Calculated properties

Q: What does WC give for a (112̄0)-oriented Sn₂SbCl surface (R3̄m) (thickness t = 6.7 Å)?
A: The E_surf is 0.55 J m⁻².

Q: What does PBE give for a (001)-oriented gamma-TiCu surface (thickness t = 11.8 Å)?
A: The vacuum work function is 4.14 eV.